{"compound": "Ta (tantalum metal)", "space_group": "Im3̄m", "system": "shear plane (110), shear direction [11̄0], remaining stresses zero", "method": "RPBE", "remark": "the same calculation in r2SCAN missed its lab check; the functionals may not fail in the same way", "ideal shear strength τ_max (first peak of true stress vs. strain) [GPa]": 4.36}
{"compound": "gaseous SO2I2", "system": "name: diiododioxosulfur", "method": "ωB97M-V//ωB97X-D3(BJ)", "I 5p character of the orbital vacated on vertical ionization [%]": 99, "hole-orbital RMS radius (vertical ionisation) [Å]": 2.4}